TiNbSb [P4/nmm]
functional: HSEsol+SOC
calculated band gap: 0.00 eV

tetragonal ordered NiZr<sub>0.625</sub>Ti<sub>0.375</sub> [I4/mmm], +1.5% [100]/[001] shear strain
functional: r²SCAN
density of states within about 0.4 eV of the Fermi level: 1.062 states/eV per atom
energy relative to the unstrained cell: 0.297 meV/atom
shear stress: 0.422 GPa

ZrTi2GeO8 [Cm]
functional: rigid-ion Morse (force field)
volume: 11.9 Å³ per atom

tetragonal Nb<sub>3</sub>Ru<sub>4</sub>Ti [I4/mmm]
functional: OFR2
calculated band gap: 0.00 eV

MgCdGe2As4 [C2], I-4 order
functional: HSE
volume: 25.0 Å³ per atom

tetragonal Ag<sub>2</sub>CdSiO<sub>4</sub> [I-4]
functional: GGA-PBEsol
volume: 13.1 Å³ per atom

tetragonal PbMoO<sub>4</sub> [I4<sub>1</sub>/a], external pressure of 16 GPa
functional: TASK
mean electron mass: 0.97 electron masses

tetragonal Fe<sub>2</sub>VCSn [P4/mmm]
functional: PET-OMat-S (machine-learned potential)
remark: not the ground state
energy of formation: -0.07 eV per atom

Pb2GeSiP4 [I-4]
functional: HSE
calculated band gap: 0.36 eV

trigonal HgO [P3<sub>2</sub>21]
functional: TASK
remark: doubtful
hole mass (harmonic mean over directions): 2.038 m_e

Ag2F8U [I4/mmm, #139]
functional: r²SCAN
remark: doubtful
hole mass (harmonic mean over directions): 4.855 m_e

orthorhombic Hf<sub>2</sub>NbB<sub>4</sub> [Immm]
functional: r²SCAN
density of states within about 0.2 eV of the Fermi level: 0.274 states/eV per atom